Calculated properties

According to HSE06 on r²SCAN geometries, an O atom (bonded to 2 Ga and 1 Zn; 3.94 Å from the defect) at interstitial H (charge -1; as a hydroxyl; nearest metals Zn at 2.6 Å, Zn at 2.6 Å, Ga at 2.6 Å, Ga at 2.6 Å and In at 2.9 Å) in amorphous In-Ga-Zn oxide (In:Ga:Zn = 1:1:2) (remark: such values missed their lab check; a learned potential made the glass; metals trap two of the electrons, and in HSE06 such forms are almost never as stable as charge +1; includes a lasting rearrangement of the glass) has a quadrupole coupling C_Q of ¹⁷O of 4.00 MHz. At the LAK on r²SCAN geometries level, an O atom (bonded to 1 In, 1 Ga and 1 Zn at 1.85 to 2.12 Å) in amorphous InGaZnO4 with a low mass density of 5.24 g cm⁻³ (pristine, quenched model 5) (remark: such values missed their lab check; a learned potential made the glass) shows a quadrupole coupling C_Q of ¹⁷O of 5.23 MHz. According to LAK on r²SCAN geometries, an O atom (bonded to 2 In, 1 Ga and 1 Zn at 1.83 to 2.39 Å) in amorphous 2:2:1 indium-gallium-zinc oxide (pristine, quenched model 4) (remark: such values missed their lab check; a learned potential made the glass) has a quadrupole coupling C_Q of ¹⁷O of 4.19 MHz. According to LAK on r²SCAN geometries, an O atom (bonded to 3 Ga; 2.82 Å from the defect) at an O vacancy holding two H (charge +2; as one H on metal and a hydroxyl; the missing O was bonded to 1 In and 2 Ga; nearest metals Ga at 1.6 Å, In at 2.1 Å, Ga at 2.7 Å, Ga at 3.0 Å and In at 3.2 Å) in amorphous indium-gallium oxide (1:1 In:Ga) (remark: such values missed their lab check; a learned potential made the glass) has a quadrupole coupling C_Q of ¹⁷O of 5.81 MHz. According to HSE06 on r²SCAN geometries, an O atom (bonded to 3 In and 1 Zn; 3.78 Å from the defect) at interstitial H (charge +1; as a hydroxyl; nearest metals Ga at 2.4 Å, In at 2.5 Å, Zn at 2.6 Å, In at 2.6 Å and Zn at 3.0 Å) in amorphous 2:1:1 indium-gallium-zinc oxide (remark: such values missed their lab check; a learned potential made the glass) has a quadrupole coupling C_Q of ¹⁷O of 2.39 MHz. At the r²SCAN level, an O atom (bonded to 4 In; 3.21 Å from the defect) at interstitial H (charge +1; as a hydroxyl; nearest metals Zn at 2.5 Å, Zn at 2.5 Å, Zn at 2.5 Å, In at 2.6 Å and In at 2.7 Å) in amorphous 2:1:2 indium-gallium-zinc oxide (remark: such values missed their lab check; a learned potential made the glass; the structure isn't a minimum in HSE06) shows a quadrupole coupling C_Q of ¹⁷O of -2.69 MHz and a field-gradient asymmetry η of 0.70. At the HSE06 on r²SCAN geometries level, an O atom (bonded to 2 Ga and 1 Zn; to 2 Ga and 2 Zn without the defect; 2.52 Å from the defect) at interstitial H (charge +1; as a hydroxyl; nearest metals Ga at 2.5 Å, Ga at 2.5 Å, Zn at 2.5 Å, Zn at 2.5 Å and Ga at 2.6 Å) in amorphous Ga-Zn oxide (Ga:Zn = 5:1) (remark: such values missed their lab check; a learned potential made the glass; includes a lasting rearrangement of the glass) shows a quadrupole coupling C_Q of ¹⁷O of 5.46 MHz. According to LAK on r²SCAN geometries, an O atom (bonded to 3 In and 1 Ga; 3.42 Å from the defect) at an O vacancy (charge +2; the missing O was bonded to 2 In and 2 Zn; nearest metals Zn at 1.9 Å, In at 2.2 Å, In at 2.3 Å, Zn at 2.6 Å and Ga at 3.2 Å) in amorphous 5:1:6 indium-gallium-zinc oxide (remark: such values missed their lab check; a learned potential made the glass; the sign means little, as η is near 1) has a quadrupole coupling C_Q of ¹⁷O of -1.66 MHz. At the r²SCAN with semicore states level, an O atom (bonded to 1 In and 2 Ga at 1.81 to 2.31 Å) in amorphous In-Ga oxide (In:Ga = 3:1) (defect-free, quenched sample 3) (remark: such values missed their lab check; a learned potential made the glass) shows a quadrupole coupling C_Q of ¹⁷O of 6.09 MHz. According to r²SCAN with semicore states, an O atom (bonded to 1 In and 3 Zn at 1.93 to 2.20 Å) in amorphous 1:3:6 indium-gallium-zinc oxide (pristine, quenched model 2) (remark: such values missed their lab check; a learned potential made the glass) has a quadrupole coupling C_Q of ¹⁷O of -2.19 MHz. According to HSE06 on r²SCAN geometries, an O atom (bonded to 1 In and 2 Ga at 1.85 to 2.10 Å) in amorphous In-Ga-Zn oxide (In:Ga:Zn = 3:1:1) (defect-free, quenched sample 4) (remark: such values missed their lab check; a learned potential made the glass) has a quadrupole coupling C_Q of ¹⁷O of 6.40 MHz. At the r²SCAN level, an O atom (bonded to 4 In at 2.13 to 2.39 Å) in amorphous In-Ga-Zn oxide (In:Ga:Zn = 10:1:1) (defect-free, quenched sample 4) (remark: such values missed their lab check; a learned potential made the glass) shows a quadrupole coupling C_Q of ¹⁷O of 1.14 MHz and a field-gradient asymmetry η of 0.83. At the r²SCAN level, an O atom (bonded to 3 Ga; 2.69 Å from the defect) at an O vacancy holding two H (charge 0; as two H on metals; the missing O was bonded to 3 Ga; nearest metals Ga at 1.8 Å, Ga at 1.8 Å, Ga at 2.5 Å, Ga at 3.1 Å and Ga at 3.5 Å) in non-crystalline Ga2O3 (remark: such values missed their lab check; a learned potential made the glass) shows a quadrupole coupling C_Q of ¹⁷O of 5.32 MHz and a field-gradient asymmetry η of 0.54. According to HSE06 on r²SCAN geometries, an O atom (bonded to 2 In and 1 Ga; 2.96 Å from the defect) at interstitial H (charge -1; as a hydroxyl; nearest metals In at 2.5 Å, In at 2.6 Å, In at 2.6 Å, Ga at 2.9 Å and In at 3.0 Å) in amorphous 1:2:1 indium-gallium-zinc oxide (remark: such values missed their lab check; a learned potential made the glass; it may ionize in a larger cell; metals trap two of the electrons, and in HSE06 such forms are almost never as stable as charge +1; includes a lasting rearrangement of the glass; the sign means little, as η is near 1) has a quadrupole coupling C_Q of ¹⁷O of 4.47 MHz. According to r²SCAN, an O atom (bonded to 4 Zn; 3.82 Å from the defect) at interstitial H (charge -1; as a hydroxyl; nearest metals Zn at 2.3 Å, Zn at 2.6 Å, Zn at 2.6 Å, Zn at 2.6 Å and Zn at 2.7 Å) in amorphous indium-zinc oxide (1:2 In:Zn) (remark: such values missed their lab check; a learned potential made the glass; it may ionize in a larger cell; metals trap two of the electrons, and in HSE06 such forms are almost never as stable as charge +1) has a quadrupole coupling C_Q of ¹⁷O of 2.01 MHz and a field-gradient asymmetry η of 0.37. At the r²SCAN level, an O atom (bonded to 1 In and 2 Ga; 3.86 Å from the defect) at interstitial H (charge +1; as a hydroxyl; nearest metals In at 2.6 Å, In at 2.7 Å, Zn at 2.9 Å, In at 3.2 Å and In at 3.3 Å) in amorphous 4:2:3 indium-gallium-zinc oxide (remark: such values missed their lab check; a learned potential made the glass) shows a quadrupole coupling C_Q of ¹⁷O of 3.58 MHz and a field-gradient asymmetry η of 0.54. At the r²SCAN level, an O atom (bonded to 2 In and 2 Zn; 3.49 Å from the defect) at interstitial H (charge -1; as a hydroxyl; nearest metals Zn at 2.2 Å, Zn at 2.3 Å, In at 2.5 Å, In at 2.6 Å and In at 2.6 Å) in amorphous indium-zinc oxide (1:3 In:Zn) (remark: such values missed their lab check; a learned potential made the glass; it may ionize in a larger cell; metals trap two of the electrons, and in HSE06 such forms are almost never as stable as charge +1; includes a lasting rearrangement of the glass) shows a quadrupole coupling C_Q of ¹⁷O of 2.86 MHz and a field-gradient asymmetry η of 0.57. At the LAK on r²SCAN geometries level, an O atom (bonded to 1 In, 1 Ga and 1 Zn; 3.30 Å from the defect) at an O vacancy holding one H (charge -1; as H on metal; the missing O was bonded to 1 In and 2 Zn; nearest metals Zn at 1.9 Å, Zn at 2.2 Å, In at 2.4 Å, In at 2.8 Å and Zn at 3.1 Å) in amorphous In-Ga-Zn oxide (In:Ga:Zn = 2:1:3) (remark: such values missed their lab check; a learned potential made the glass; it may ionize in a larger cell; metals trap two of the electrons, and in HSE06 such forms are almost never as stable as charge +1; the sign means little, as η is near 1) shows a quadrupole coupling C_Q of ¹⁷O of 4.12 MHz. At the r²SCAN level, an O atom (bonded to 3 In and 2 Zn; to 3 In and 1 Zn without the defect; 3.17 Å from the defect) at an O vacancy holding one H (charge -1; as H on metal; the missing O was bonded to 1 In and 2 Zn; nearest metals Zn at 1.9 Å, Zn at 1.9 Å, In at 2.5 Å, Zn at 3.0 Å and Ga at 3.1 Å) in amorphous In-Ga-Zn oxide (In:Ga:Zn = 1:1:4) (remark: such values missed their lab check; a learned potential made the glass; metals trap two of the electrons, and in HSE06 such forms are almost never as stable as charge +1; includes a lasting rearrangement of the glass) shows a quadrupole coupling C_Q of ¹⁷O of -1.09 MHz and a field-gradient asymmetry η of 0.79. At the HSE06 on r²SCAN geometries level, an O atom (bonded to 2 In and 2 Ga at 1.86 to 2.29 Å) in amorphous In-Ga-Zn oxide (In:Ga:Zn = 4:1:1) (defect-free, quenched sample 1) (remark: such values missed their lab check; a learned potential made the glass) shows a quadrupole coupling C_Q of ¹⁷O of -2.50 MHz. At the HSE06 on r²SCAN geometries level, an O atom (bonded to 3 In; 2.88 Å from the defect) at an O vacancy (charge 0; the missing O was bonded to 2 In, 1 Ga and 1 Zn; nearest metals Ga at 1.5 Å, In at 1.9 Å, Zn at 2.0 Å, In at 2.6 Å and Ga at 3.0 Å) in amorphous In-Ga-Zn oxide (In:Ga:Zn = 3:1:2) (remark: such values missed their lab check; a learned potential made the glass) shows a quadrupole coupling C_Q of ¹⁷O of -3.57 MHz. According to r²SCAN, an O atom (bonded to 2 Ga and 1 Zn; 3.34 Å from the defect) at interstitial H (charge +1; as a hydroxyl; nearest metals Ga at 2.5 Å, Zn at 2.5 Å, In at 3.0 Å, Ga at 3.4 Å and In at 3.4 Å) in amorphous 1:4:1 indium-gallium-zinc oxide (remark: such values missed their lab check; a learned potential made the glass; the sign means little, as η is near 1) has a quadrupole coupling C_Q of ¹⁷O of 4.42 MHz and a field-gradient asymmetry η of 1. At the HSE06 on r²SCAN geometries level, an O atom (bonded to 4 In; 3.00 Å from the defect) at interstitial H (charge -1; as H on metal; nearest metals In at 1.9 Å, In at 2.0 Å, In at 2.8 Å, In at 2.8 Å and In at 3.1 Å) in non-crystalline In2O3 (remark: such values missed their lab check; a learned potential made the glass; usually not the lowest form at this charge; includes a lasting rearrangement of the glass) shows a quadrupole coupling C_Q of ¹⁷O of -2.74 MHz. At the r²SCAN level, an O atom (bonded to 2 Ga; 3.83 Å from the defect) at an O vacancy holding two H (charge +2; as one H on metal and a hydroxyl; the missing O was bonded to 2 Ga and 1 Zn; nearest metals Ga at 1.8 Å, Ga at 1.9 Å, Zn at 2.3 Å, Zn at 2.7 Å and Zn at 3.6 Å) in amorphous gallium-zinc oxide (1:2 Ga:Zn) (remark: such values missed their lab check; a learned potential made the glass) shows a quadrupole coupling C_Q of ¹⁷O of -4.76 MHz and a field-gradient asymmetry η of 0.84. At the LAK on r²SCAN geometries level, an O atom (bonded to 2 Ga and 1 Zn at 1.84 to 1.99 Å) in amorphous gallium-zinc oxide (2:1 Ga:Zn) (pristine, quenched model 1) (remark: such values missed their lab check; a learned potential made the glass) shows a quadrupole coupling C_Q of ¹⁷O of 5.14 MHz. At the r²SCAN level, an O atom (bonded to 3 In at 2.06 to 2.12 Å) in amorphous indium-zinc oxide (2:1 In:Zn) (pristine, quenched model 2) (remark: such values missed their lab check; a learned potential made the glass) shows a quadrupole coupling C_Q of ¹⁷O of 3.89 MHz and a field-gradient asymmetry η of 0.71.